Formula; Space group; System; Functional; Remark; Calculated electronic band gap [eV]
TaMoSe2Te2; P3m1; -; HSE06 hybrid DFT; -; 0.00
PNO; P-4; -; r2SCAN meta-GGA; -; 5.09
Pd9AlSn2; P-3m1; -; SCAN; -; 0.00
ordered In0.25Al0.75Sb; Pmm2; [100] axis strained uniaxially by +0.8%; vdW-DF2; doubtful: the gap is so narrow that the bands may be crossed or inverted; 0.07
Ag2PtF6; R-3; +2.25% shear strain between [1-100] and [0001]; HSE06 hybrid DFT; doubtful: it relaxed to a cell whose proportions differ from the given one's by over 8%; 4.32
ordered Na0.75Li0.25HSe; P1; -; HSE06 hybrid DFT; -; 3.77
BiCuO2; P6_3/mmc; -; CAM-B3LYP; -; 4.51
Cs2KZrOH5; I4mm; +1% axial strain along [100] at fixed cross-section; DD-RSH-CAM+SOC; -; 4.75